DFT results

r2SCAN+rVV10 run on K2ScSbSe4 (R-3m) finished: volumetric mass density = 4.28 g/cm³, energy above the convex hull of competing phases = 22 meV atom⁻¹, cohesive energy = 3.78 eV/atom
r2SCAN run on Gd4Fe3O12 (P-1) finished: G = 64 GPa, elastic modulus (E) = 162 GPa